HSE06 hybrid DFT predicts that LiCePO in P4/nmm, tetragonal has a computed Eg^dir of 0.52 eV, a computed band gap with SOC of 0.37 eV and a computed SOC-corrected minimum direct gap of 0.37 eV.
HSE06 hybrid DFT gives Sr₂CuAgAs₂ in P-6m2, hexagonal a computed Eg^dir of 0.58 eV, a computed band gap with SOC of 0.52 eV and a computed SOC-corrected minimum direct gap of 0.52 eV.
HSE06 hybrid DFT predicts that Na₃Pu₂TiS₆ in C2/m, monoclinic has a computed Eg^dir of 1.64 eV.
HSE06 hybrid DFT predicts that Li₂CuAsO₄ in Pmn2₁, orthorhombic has a computed Eg^dir of 2.82 eV and a computed band gap with SOC of 2.49 eV.